DFT results

formula & space group & theory & result \\
\hline
C10H18N2O6 & P21 & r²SCAN+rVV10 & effective electron mass in the b direction 5.9 mₑ \\
Ca₉Ge₃N₂ & P3̄m1, no. 164 & DFT (r2SCAN) & shear elastic modulus 30.8 GPa; E-modulus 75.6 GPa; Poisson ratio (ν) 0.23; volumetric mass density 3.02 g/cm3; inverse volume compressibility 46.2 GPa; AU 0.55 \\